Computed values

crystal & space group & theory & mean Mo–neighbor distance (12 nearest neighbors) [Å] \\
\hline
Pd$_2$Pt$_2$Mo & C2/m & r²SCAN & 2.759 \\